DFT results

Formula; Symmetry; System; Method; Result
HfSSe; -; 2D form; PBEsol; conduction band minimum below the vacuum level 5.06 eV
LaYGa2O6; R32; -; PBE; ΔHf -2.65 eV/atom
Cr2IrSr3O9; C2/c, No. 15; -; PBE+U; ΔHf -2.46 eV/atom
Zn3PBi; Pmm2, No. 25; biaxial ε∥ = +2.4%, (001) plane; WC; "DOS within ~0.2 eV of EF 0.224 states/eV per atom; mean in-plane stress σ∥ (positive = tensile) 1.226 GPa"
NaAg2VF6; P21/c; -; PBE+U; calculated Eg sampled on the k-grid (possibly larger than the full-zone gap, set to 0 when less than 0.1 eV) 1.79 eV
Li2P3; C2/m; at 1.5 GPa; PBE+D3(BJ); atomic volume 17.3 Å³ per atom
TiGeO4; Cmmm, No. 65; -; r2SCAN; calculated VBM–CBM gap 1.71 eV
NaGe5; P-421m, No. 113; -2% strain applied along the [110] axis; MACE-MPA-0 (machine-learned potential); atomic volume 21.6 Å³ per atom